DFT results

Compound, Space group, Case, Theory, Result
CrCdInF6, P312, on the lattice of MoCdInF6, DFT (r2SCAN), lowest ω_opt(Γ) (< 0 if imaginary) 39.31 cm⁻¹
Sr2AlTaO6, R-3, on the lattice of Ca2AlTaO6, DFT (PBEsol), "lowest ω_opt(Γ) (< 0 if imaginary) 32.82 cm⁻¹; orientationally averaged electronic relative permittivity εr,∞ 4.405; static refractive index n(0) averaged over directions 2.099; extraordinary minus ordinary refractive index -0.009"